DFT results

GFN1-xTB (tight binding) gives ordered Sn0.75Si0.25 in P3m1 a highest zone-centre vibration of the computed cell of 336.1 cm⁻¹ and an energy of mixing from Si and Sn in the P63/mmc structure of 93.14 meV/atom.

BLYP predicts that B3 BeS has a highest zone-centre vibration of the computed cell of 631.0 cm⁻¹.

PBE predicts that ordered GaTe0.5S0.5 in Pmn21 has a highest zone-centre vibration of the computed cell of 335.3 cm⁻¹.

rigid-ion Morse (force field) gives cubic SnSrO3 a highest zone-centre vibration of the computed cell of 881.5 cm⁻¹.

PBEsol predicts that GaLiTe2 in P-4m2 has a highest zone-centre vibration of the computed cell of 355.0 cm⁻¹.

r2SCAN predicts that ordered LiZnAs0.5P0.5 in P-4m2 has a highest zone-centre vibration of the computed cell of 403.0 cm⁻¹ and an energy of mixing from LiZnP and LiZnAs in the F-43m structure of 4.713 meV/atom.